With r2SCAN+rVV10, we obtain for the reaction Cl* + H* → HCl(g) (recombinative desorption) at two top atoms that face each other across a trough (Si-Cl and Si-H) on otherwise H-covered Si(110) (1.25 nm² cell) a Cl-H distance at the transition state (a bond that the reaction forms) of 1.38 Å, a Si-H distance at the transition state (a bond that the reaction breaks) of 2.05 Å, a Si-Cl distance at the transition state (a bond that the reaction breaks) of 3.17 Å and a lower bound on the transition state's imaginary frequency of 350 cm-1.